First-principles data

DFT (r2SCAN) predicts that the Ru-Ru pair (Ru on Cu's site) in Cu (Fm-3m) (108-atom host supercell) has a Ru–Ru separation in the most stable configuration found of 2.42 Å.